First-principles data

zincblende ZnS in F-43m, S(Zn) center, charge +2, atom: S with 2 S at 1.99 to 2.13 Å, part of the defect
functional: HSE06 ΔSCF on r²SCAN geometries
remark: such values missed their lab check, which had only other elements
binding-energy shift of the S 2p photoemission peak from its position in the defect-free material: 2.70 eV